First-principles data

When monoclinic Zn$_{2}$LaAuTe$_{4}$ in P2/m, monoclinic (under 1 GPa pressure) is calculated with r²SCAN (remark: doubtful: the cell's symmetry or starting geometry may have kept it from a lower structure), the V/N is 27.2 A^3/atom.